{"formula": "orthorhombic LaCrO3", "xc": "AM05", "remark": "not the ground state", "computed Eg [eV]": 0.6, "experiment": "band gap = 3.21 eV (powder)"}
{"formula": "CuAu-ordered Ga2SbAs", "sg": "P-4m2", "xc": "HSE", "computed Eg [eV]": 0.7, "experiment": "GaAs0.5Sb0.5 (alloy, F-43m): band gap = 0.81 eV"}
{"formula": "ZrTi2N2O", "sg": "I4mm", "xc": "GGA-PBEsol", "computed Eg [eV]": 0.0}
{"formula": "Se3Cl2", "sg": "P21/c", "case": "+1.2% uniaxial strain along [100]", "xc": "r²SCAN+D3(BJ)", "computed Eg [eV]": 1.8}
{"formula": "α-cristobalite SiO2", "sg": "P43212", "case": "+4.5% shear strain between [001] and [100]", "xc": "LDA", "computed Eg [eV]": 5.4, "experiment": "unstrained SiO2 (phase not stated): band gap = 8.95 eV"}
{"formula": "Zn3SiO5", "sg": "P4/nmm", "case": "+0.5% biaxial strain in the (001) plane", "xc": "PBE0@PBE", "computed Eg [eV]": 4.2}
{"formula": "MgZrS3", "sg": "P1", "xc": "HSE", "computed Eg [eV]": 1.3}
{"formula": "Ru2Ni", "sg": "P4/nmm", "case": "-1% biaxial strain in the (100) plane", "xc": "r²SCAN", "computed Eg [eV]": 0.0}